DFT results

* Mn3Pt4Ga (I4/mmm): r2SCAN meta-GGA max. atomic moment 4.05 Bohr magnetons, magnetisation μ_0M 0.00 T, spin polarization ratio at the Fermi energy (absolute value) 0.00 %, energy of the lowest non-ferromagnetic order relative to the ferromagnetic state -139 meV per magnetic atom
* Li₁₂SiH₁₆ (I4̄3m): r2SCAN meta-GGA magnetization M 0.00 μB/atom
* W₂Mo₂C₃ (P6₃/mmc): r2SCAN meta-GGA computed band gap E_g 0.00 eV
* In₄Hf₉N₆ (P6̄m2): r2SCAN meta-GGA crystallographic density D_x 12.08 g/cm^3, E_hull (compound itself excluded from the hull) 17 meV/atom, energy of cohesion 6.34 eV/atom, density of states at the Fermi level 0.28 per eV per atom
* Ca₂AsI (R3̄m), (0001) facet: r2SCAN meta-GGA surface energy γ 0.33 J m⁻²
* Pr₂ZrIr (P4/nmm): r2SCAN meta-GGA (remark: 4f moments left out) magnetization M 0.00 μB/atom
* Ca₃SnS₄ (Pm3̄m): r2SCAN meta-GGA shear elastic modulus 38 GPa, Young's modulus of elasticity 94 GPa
* Mn₃Fe₉Si₄ (Amm2), (142) facet: r2SCAN meta-GGA surface energy γ 1.71 J m⁻²
* calcium carbide-III: r2SCAN meta-GGA magnetization M 0.00 μB/atom
* Y₂MnIr₅B₂ (P4/mbm), (101) facet: r2SCAN meta-GGA electron work function 3.45 eV
* B6O (R-3m): r2SCAN meta-GGA crystallographic density D_x 2.62 g/cm^3, E_hull (compound itself excluded from the hull) -41 meV/atom, energy of cohesion 6.47 eV/atom; vs measured: density 2.65 g/cm³ (B4C type, powder, calculated from cell for B12O2, X-ray density)
* Hg₄Zn₃BeSe₈ (P222₁): r²SCAN+rVV10 shallow-donor binding energy in the hydrogenic effective-mass approximation 4.1 meV, orbit radius of a donor electron in the hydrogenic model 112.5 Å, static dielectric constant for point-charge screening 15.6
* HgZnSn₂P₄ (I4̄2m): the study of doping limits (r²SCAN, against HSE06's band edges) p-type pinning level E_pin − E_VBM 0.34 eV, E_C − E_F at the n-type doping limit -0.43 eV
* InGaI₃ (P2₁/m): r²SCAN+rVV10 magnetization M 0.00 μB/atom
* BaUP₂ (R3̄m): r2SCAN meta-GGA enthalpy of formation -1.30 eV/atom
* AgHg₂InS₄ (Cm): HSE06 hybrid DFT computed band gap E_g 0.69 eV
* ThZr₂ (P6/mmm), (303̄1) facet: r2SCAN meta-GGA (remark: perhaps lowered by a distortion) surface energy γ 1.53 J m⁻²
* Cs₂NaLi₄SbTe₂ (R3m), (112̄0) facet: HSE06, as a correction to r²SCAN+rVV10 (remark: a learned potential puts a cut that couldn't be used 0.08 J/m² lower) ionization energy I from DFT-HSE06 3.37 eV, EA (HSE06, most stable surface) 1.59 eV
* ReAl₂Si (P4₂nm): r²SCAN+rVV10 enthalpy of formation -0.22 eV/atom
* Y₅Nb₂O₁₂ (C2/m): r2SCAN meta-GGA magnetization M 0.00 μB/atom
* TlGeTeO₆ (P312): r²SCAN+rVV10 crystallographic density D_x 6.82 g/cm^3, E_hull (compound itself excluded from the hull) 14 meV/atom, energy of cohesion 4.22 eV/atom
* BiAlSnO6 (P42nm): r²SCAN+rVV10 crystallographic density D_x 7.30 g/cm^3, E_hull (compound itself excluded from the hull) 41 meV/atom, energy of cohesion 4.93 eV/atom
* Cs7SbTe2 (Cmc21): HSE06 hybrid DFT computed band gap E_g 0.47 eV
* LiSr15(O2)16 (Cm): r²SCAN0 (remark: the magnetic order is undecided) max. atomic moment 0.35 Bohr magnetons, magnetisation μ_0M 0.02 T